Crystal, Symmetry, Case, Method, Remark, Result
4H-SiC, P63mc, "Ga on C's site, 4H polytype, hexagonal (h) C site, charge +2, 3 unpaired electrons, no free-carrier scattering, 1e20 defects/cm³", r²SCAN + T-matrix and Boltzmann transport, this method missed its lab check on dopants that give free carriers; leaves out scattering by the defect's spin or reorientation, ⟨τph-def⁻¹⟩ at 2 THz (mass difference only) 0.34 ns⁻¹; ⟨τph-def⁻¹⟩ at 3 THz (mass difference only) 2.1 ns⁻¹; ⟨τph-def⁻¹⟩ at 4 THz (mass difference only) 9.7 ns⁻¹; ⟨τph-def⁻¹⟩ at 6 THz (mass difference only) 150 ns⁻¹; ⟨τph-def⁻¹⟩ at 8 THz (mass difference only) 120 ns⁻¹; ⟨τph-def⁻¹⟩ at 12 THz (mass difference only) 60 ns⁻¹
amorphous In-Ga-Zn oxide (In:Ga:Zn = 1:3:6), -, "Zn atom (neighbours O at 1.94, 1.97, 1.97 and 2.15 Å; nearest metal Ga at 2.73 Å; 2.83 Å from the defect) at an O vacancy (charge +1; the missing O was bonded to 1 In, 1 Ga and 2 Zn; nearest metals Zn at 1.8 Å, Zn at 1.9 Å, Ga at 2.3 Å, In at 2.5 Å and Zn at 2.8 Å)", r2SCAN, not checked against measurements; a learned potential made the glass; the isotropic part lacks core polarization; this form is never the stable one in HSE06, isotropic part of the ⁶⁷Zn hyperfine interaction -5.1 MHz; smallest-magnitude principal value of the ⁶⁷Zn hyperfine tensor -2.6 MHz; intermediate-magnitude ⁶⁷Zn A-tensor principal component -5.9 MHz; principal value of A(⁶⁷Zn) with the largest magnitude -6.8 MHz
Sr-doped wurtzite ZnO with Sr on 8.33% of cation sites, -, "fully relaxed, single Zn44Sr4O48 SQS", r²SCAN+rVV10, -, CN_eff(Zn) 4.0; average first-shell bond length of Zn 1.973 Å; CN_eff(Sr) 4.1; average first-shell bond length of Sr 2.341 Å; CN_eff(O) 3.8; average first-shell bond length of O 1.979 Å
corundum (alumina), -, "Al vacancy, M_tot = 2 μ_B at q = +1, M_tot = 3 μ_B at q = 0, metastable state at q = +1", r2SCAN, may be a broken-symmetry spin state; the spin is unsure; such energies were too low in their lab check, "vertical luminescence energy for conduction-band electron capture, initial defect charge +1 6.18 eV; optical ionization energy (vertical) for hole detrapping from charge +1 0.97 eV"
BSG dielectric containing four boron atoms per 15 silicon atoms (represented by Si30B8O72), -, "reaction Si-O + H2O → Si-OH + H-O of one molecule with one Si-O bond, at one 1.63 Å bond picked for a low transition state and for a low product, with the attacked Si bonded to 4 O, and the leaving O to 1 B and 1 Si at an angle of 137° to the bond", r²SCAN on r²SCAN+rVV10 geometries, "barely checked against measurements; the glass is a bond-switching model; probably about 0.2 eV too low, to judge by coupled cluster on molecules", ETS (vs. free gas + empty glass) 0.55 eV; activation energy relative to the molecule's lowest-energy state next to the bond 0.56 eV
C dangling bond back-bonded to three Si atoms near the interface of SiO2 on the polar (0001) and (000-1) faces of 4H-SiC, -, "0.8 Å into the 4H-SiC from interface 2, the C face, (000-1), of 4H-SiC against SiO2, total charge -1, reaction: C-H + H in a bond of the channel → bare C + H2", HISS + transition-state theory with a kT/h prefactor, "one path at one site in one model; the bonds that change differ from those named; an end point may not be fully relaxed; more than one step, with one saddle converged; the reactants have a lower arrangement; the same calculation in HSE06 missed its lab check", log10 of the forward rate constant (s⁻¹) from the ZPE-corrected barrier at 125 °C 3.8; log10 of the forward rate constant (s⁻¹) from the ZPE-corrected barrier at 400 °C 7.8
gaseous RhMe(CO), -, name: carbonyl(methyl)rhodium, PBE0-D3(BJ)//ωB97X-D3(BJ), not checked against measurements, vertical ionization energy 7.84 eV; adiabatic ionisation potential (AIP) 7.77 eV; EA (vertical) 0.42 eV; adiabatic electron affinity 1.32 eV; E(neutral) − E(anion) at the anion's equilibrium geometry 2.01 eV
"dried amorphous SiO2 surface with strained, exposed Si and a free OH density of 1.4 nm⁻²", -, "O atom (in C4H8O; bonded to C, and to Si of the surface) of reacted butanal (inserted into a surface Si-O bond), surface coverage 0.69 nm⁻²", r²SCAN on r²SCAN+rVV10 geometries, "one small patch, and a learned potential made the glass; the surface is metastable, as it has a lower form; other products may be lower", "ground-state partial charge on O from Bader analysis -1.40 e; Bader charge on O in the core-hole state, including the charge of the hole -0.79 e; adsorbate Bader electron gain in the core-hole state (overstates charge transfer) 0.25"
amorphous In-Ga-Zn-O (In:Ga:Zn = 5:1:6), -, "O atom (bonded to 1 In and 3 Zn; 3.63 Å from the defect) at an O vacancy holding one H (charge +1; as H on metal; the missing O was bonded to 3 In; nearest metals In at 2.1 Å, In at 2.3 Å, In at 2.6 Å, In at 2.9 Å and In at 3.3 Å)", HSE06 on r²SCAN geometries, such values missed their lab check; a learned potential made the glass, oxygen-17 quadrupolar coupling C_Q 1.48 MHz
Si self-diffusion along the Σ5 (310)[001] symmetric tilt grain boundary in diamond-cubic Si, -, charge state 0, DD-PBE0, not checked against measurements, SIA formation energy of Si 2.62 eV
Si-H bond oxidation by H2O2 in water (SiGe cluster model SiH(GeH3)2-H), -, "stepwise oxidative pathway, 1 M etchant, 3 added explicit waters", ωB97M-V/SMD//B3LYP-D4, this method missed its lab check, "ΔG(separated reactants → reactant complex) at 25 °C 27.1 kJ mol⁻¹; ΔG(INT) vs. separated reactants (adduct, 25 °C) 107.3 kJ mol⁻¹; free energy of the second transition state (formation of the H-O bond with cleavage of the Si-H and O-O bonds) with respect to the isolated reactants at 25 °C 145.5 kJ mol⁻¹; Gibbs free energy change from the separated reactants to the product complex at 25 °C -390.2 kJ mol⁻¹"
gas-phase reaction [Zn(SiH3)2]2 → 2 Zn(SiH3)2, -, -, ωB97M-V//PBE0-D3(BJ), not checked against measurements, "heat of dissociation at 298 K 27.6 kJ mol⁻¹; reaction Gibbs energy, ΔrG, at T = 298 K and p = 1 bar -10 kJ mol⁻¹; reaction Gibbs energy, ΔrG, at T = 500 K and p = 1 bar -39 kJ mol⁻¹; reaction Gibbs energy, ΔrG, at T = 700 K and p = 1 bar -67 kJ mol⁻¹"
the reaction cyclo[C(CHCH)CHCHCHCHCH]* → cyclo[C(CHC)CHCHCHCHCH]* + H* on Mo(111), -, -, rev-vdW-DF2, this method missed its lab check, transition-state energy relative to the adsorbed reactant 0.40 eV
tetragonal dimolybdenum nitride (Mo2N), "I41/amd, No. 141", "Au solute, Δμi ≤ 0 and vacancy E_f ≥ 0 as the only bounds on the rich limits, no limits from other compounds", r2SCAN, "not checked against measurements; the host's order may not be its lowest; the perfect host can distort, which makes this less sure; a lower, rearranged form of the interstitial may be missing; this route is in doubt", "equilibrium activation energy for diffusion by the interstitial mechanism, relative to its most stable site (Mo-rich limit) 6.16 eV; equilibrium activation energy for diffusion by the interstitial mechanism, relative to its most stable site (N-rich limit) 6.18 eV"
a-InGaO (In:Ga = 1:1), -, "O atom (bonded to 1 In and 2 Ga; 3.38 Å from the defect) at interstitial H (charge +1; as a hydroxyl; nearest metals Ga at 2.5 Å, Ga at 2.6 Å, In at 2.7 Å, In at 3.0 Å and In at 3.0 Å)", LAK on r²SCAN geometries, such values missed their lab check; a learned potential made the glass, oxygen-17 quadrupolar coupling C_Q 4.56 MHz
the gas-phase reaction AgMe → Ag + Me, -, -, a collision-limit estimate on CCSD(T)//PBE0-D3(BJ), not checked against measurements, upper-limit estimate of log10(k∞ / s⁻¹) at T = 200 °C -4.5; upper-limit estimate of log10(k∞ / s⁻¹) at T = 300 °C -0.9; upper-limit estimate of log10(k∞ / s⁻¹) at T = 400 °C 1.6